Simulation summary

Compound & Method & Height h of Zr above the top atoms of the bare surface [Å] & Zr displacement from the ideal lattice site [Å] & d$_{min}$(Zr–Cu) [Å] & net charge on zirconium (Bader partitioning) [e] & Largest atomic displacement in the host lattice [Å] \\
\hline
one Zr atom filling a monovacancy 5.4 Å beneath the Cu(100) surface & rev-vdW-DF2 & -5.26 & 0.10 & 2.61 & 1.34 & 0.23 \\